Simulation summary

As2S3, sheet, uniaxial strain of -1% in the sheet plane, transverse to the shortest primitive vector
functional: HSE06@PBE
calculated band gap: 3.10 eV